Calculated properties

Cd1 S1 Se1 Zn1 (P3m1, No. 156) by AM05 (remark: doubtful: it includes the strain energy of another functional's geometry) → formation energy -0.63 eV per atom
Fe1 Ni1 Pt2 (Pmmm, No. 47) by PET-OMat-S (machine-learned potential) → formation energy -0.20 eV per atom